{"compound": "Sr₂As₅P", "space_group": "Cm", "method": "GGA-PBEsol", "optical reflectivity at a wavelength of 589 nm [%]": 44.64, "refractive index n (λ = 589 nm)": 4.337, "imaginary part of the refractive index at 589 nm": 1.689, "refractive index n (λ = 193 nm)": 1.408, "imaginary part of the refractive index at 193 nm": 2.336}
{"compound": "Pb₂HfZrO₆", "space_group": "R-3", "method": "HSE06+BSE", "optical reflectivity at a wavelength of 589 nm [%]": 21.04, "refractive index n (λ = 589 nm)": 2.695}
{"compound": "TiCoSi", "space_group": "P-62m", "method": "GGA-PBEsol", "optical reflectivity at a wavelength of 589 nm [%]": 56.92, "refractive index n (λ = 589 nm)": 3.574, "refractive index n (λ = 193 nm)": 1.933, "imaginary part of the refractive index at 193 nm": 2.046}
{"compound": "SnSbSe₃", "space_group": "R-3", "method": "r2SCAN+rVV10", "optical reflectivity at a wavelength of 589 nm [%]": 40.06, "refractive index n (λ = 589 nm)": 3.995, "imaginary part of the refractive index at 589 nm": 1.307, "refractive index n (λ = 193 nm)": 1.488, "imaginary part of the refractive index at 193 nm": 1.902}